We ran r²SCAN with half a core hole on an O atom (neighbours Ga at 1.87 Å (which has 4 O), Ga at 1.91 Å (3 O), In at 2.12 Å (5 O); 3.0 Å from the defect) at an O vacancy (charge 0; the missing O was bonded to 1 In, 1 Ga and 1 Zn; nearest metals Ga at 1.5 Å, Zn at 1.7 Å, In at 2.1 Å, Ga at 2.8 Å and Ga at 3.3 Å) in low-density non-crystalline InGaZnO$_{4}$ (mass density 5.53 g/cm³) (broadening = 1 eV, energy calibrated to expt. ZnO peak) (remark: not checked against measurements; a learned potential made the glass) and found that its O K-edge XAS peak cross-section (1st of 3 peaks) is 1.26 Mb, its O K-edge XANES peak height (absolute cross section, 2nd of 3 peaks) is 0.52 Mb and its maximum cross-section of the 3rd of 3 peaks in the O K-edge absorption spectrum is 0.46 Mb.